Formula	Symmetry	Case	Method	Remark	Result
δ-YH2	Fm-3m	r2SCAN structure	hybrid DFT (HSE06)	-	ρ₀λ product (constant mean free path approximation) 15.1 ×10⁻¹⁶ Ω m²
ZrHg3	Pm-3m	at the r2SCAN equilibrium geometry	hybrid DFT (HSE06)	the lattice has imaginary phonons at 295 K in one or more functionals	ρ₀λ product (constant mean free path approximation) 11.9 ×10⁻¹⁶ Ω m²
HfPdSi	Pnma	r2SCAN structure, axes b < a < c	r²SCAN + spin-orbit coupling	its Fermi surface is small, so slight doping could change this greatly	product of bulk resistivity and electron mean free path for current along a, with constant mean free path 190 ×10⁻¹⁶ Ω m²; resistivity–mean free path product for transport along b, constant-λ approximation 131 ×10⁻¹⁶ Ω m²; (ρ₀λ)_c, constant mean free path 270 ×10⁻¹⁶ Ω m²; ρ·λ (constant-MFP model, with ρ taken as 3/Tr σ) 181 ×10⁻¹⁶ Ω m²
Y2Au2Sn	P42/mnm	r2SCAN structure	LAK	-	product of bulk resistivity and electron mean free path for current along a, with constant mean free path 42.4 ×10⁻¹⁶ Ω m²; (ρ₀λ)_c, constant mean free path 15.6 ×10⁻¹⁶ Ω m²; ρ·λ (constant-MFP model, with ρ taken as 3/Tr σ) 27.0 ×10⁻¹⁶ Ω m²
Cs	P63/mmc	r2SCAN structure	DFT (PBEsol)	-	product of bulk resistivity and electron mean free path for current along a, with constant mean free path 32.9 ×10⁻¹⁶ Ω m²; (ρ₀λ)_c, constant mean free path 32.1 ×10⁻¹⁶ Ω m²; ρ·λ (constant-MFP model, with ρ taken as 3/Tr σ) 32.6 ×10⁻¹⁶ Ω m²
φ-AgIn2	-	-	TASK	not checked against measurements	product of bulk resistivity and electron mean free path for current along a, with constant mean free path 9.52 ×10⁻¹⁶ Ω m²; (ρ₀λ)_c, constant mean free path 9.91 ×10⁻¹⁶ Ω m²; direction-averaged ρ₀λ product (constant mean free path approximation) 9.64 ×10⁻¹⁶ Ω m²
K3Au5Tl	Imma	geometry optimized at the r²SCAN level, axis convention a < c < b	r²SCAN + spin-orbit coupling	-	product of bulk resistivity and electron mean free path for current along a, with constant mean free path 31.3 ×10⁻¹⁶ Ω m²; resistivity–mean free path product for transport along b, constant-λ approximation 57.2 ×10⁻¹⁶ Ω m²; (ρ₀λ)_c, constant mean free path 49.8 ×10⁻¹⁶ Ω m²; ρ·λ (constant-MFP model, with ρ taken as 3/Tr σ) 43.1 ×10⁻¹⁶ Ω m²
CaAuCd	Pnma	relaxed using the r2SCAN functional, b the shortest axis and c the longest	LAK	-	product of bulk resistivity and electron mean free path for current along a, with constant mean free path 19.4 ×10⁻¹⁶ Ω m²; resistivity–mean free path product for transport along b, constant-λ approximation 14.2 ×10⁻¹⁶ Ω m²; (ρ₀λ)_c, constant mean free path 18.1 ×10⁻¹⁶ Ω m²; ρ·λ (constant-MFP model, with ρ taken as 3/Tr σ) 16.9 ×10⁻¹⁶ Ω m²
WC-type niobium nitride	P-6m2	at the r2SCAN equilibrium geometry	DFT (PBEsol)	-	product of bulk resistivity and electron mean free path for current along a, with constant mean free path 53.9 ×10⁻¹⁶ Ω m²; (ρ₀λ)_c, constant mean free path 79.0 ×10⁻¹⁶ Ω m²; ρ·λ (constant-MFP model, with ρ taken as 3/Tr σ) 60.3 ×10⁻¹⁶ Ω m²
Mo2GaC MAX phase	P63/mmc	at the r2SCAN equilibrium geometry	LAK	-	product of bulk resistivity and electron mean free path for current along a, with constant mean free path 7.81 ×10⁻¹⁶ Ω m²; (ρ₀λ)_c, constant mean free path 17.8 ×10⁻¹⁶ Ω m²; ρ·λ (constant-MFP model, with ρ taken as 3/Tr σ) 9.61 ×10⁻¹⁶ Ω m²
ThCr2Si2-type LaIr2Si2	-	at the r2SCAN equilibrium geometry	DFT (r2SCAN)	-	product of bulk resistivity and electron mean free path for current along a, with constant mean free path 27.1 ×10⁻¹⁶ Ω m²; (ρ₀λ)_c, constant mean free path 11.7 ×10⁻¹⁶ Ω m²; ρ·λ (constant-MFP model, with ρ taken as 3/Tr σ) 18.8 ×10⁻¹⁶ Ω m²
lanthanum ditelluride	Pma2	relaxed using the r2SCAN functional, b the shortest axis and c the longest	DFT (r2SCAN)	without dispersion, so weakly bound layers or chains may lie too far apart; its Fermi surface is small, so slight doping could change this greatly	product of bulk resistivity and electron mean free path for current along a, with constant mean free path 293 ×10⁻¹⁶ Ω m²; resistivity–mean free path product for transport along b, constant-λ approximation 527 ×10⁻¹⁶ Ω m²; (ρ₀λ)_c, constant mean free path 2460 ×10⁻¹⁶ Ω m²; ρ·λ (constant-MFP model, with ρ taken as 3/Tr σ) 525 ×10⁻¹⁶ Ω m²
PdAl2	Fm-3m	-	DFT (PBEsol)	not checked against measurements	ρ₀λ product (constant mean free path approximation) 7.81 ×10⁻¹⁶ Ω m²
CaPd2P2	I4/mmm	at the r2SCAN equilibrium geometry	r²SCAN + spin-orbit coupling	-	product of bulk resistivity and electron mean free path for current along a, with constant mean free path 16.3 ×10⁻¹⁶ Ω m²; (ρ₀λ)_c, constant mean free path 9.69 ×10⁻¹⁶ Ω m²; ρ·λ (constant-MFP model, with ρ taken as 3/Tr σ) 13.3 ×10⁻¹⁶ Ω m²
γ2-CoZn13	-	structure relaxed with r2SCAN, axes chosen so that a > b > c	DFT (PBEsol)	-	ρ·λ (constant-MFP model, with ρ taken as 3/Tr σ) 17.0 ×10⁻¹⁶ Ω m²
AlB2-type CaGa2	-	at the r2SCAN equilibrium geometry	r²SCAN + spin-orbit coupling	the lattice has imaginary phonons at 295 K in one or more functionals	product of bulk resistivity and electron mean free path for current along a, with constant mean free path 16.6 ×10⁻¹⁶ Ω m²; (ρ₀λ)_c, constant mean free path 15.9 ×10⁻¹⁶ Ω m²; ρ·λ (constant-MFP model, with ρ taken as 3/Tr σ) 16.3 ×10⁻¹⁶ Ω m²